first intermediate in the aqueous cleavage of the Si-N bond of Si(NHSiH3)(NH2)2-NH2 (a cluster model of silicon nitride) by HF with H3O⁺, 3 further explicit waters, etchant at 1 mol/L, its parts already together, associative path; at this point: adduct by B3LYP-D4/C-PCM → Si-N distance (bond to the leaving group) 1.698 Å, Si-O distance (new bond) 1.876 Å, angle between the new bond and the bond to the leaving group 90 degrees
third activated complex formed as the OH⁻ ion breaks the Si–N bond of Si(NH2)F2-NH2 (a cluster mimicking silicon nitride) in aqueous solution, 3 further explicit waters, etchant at 1 mol/L, associative path; at this point: Si-N breaks and H transfer by B3LYP-D4/C-PCM → Si-N distance (bond to the leaving group) 2.544 Å, magnitude of the imaginary frequency 40 cm-1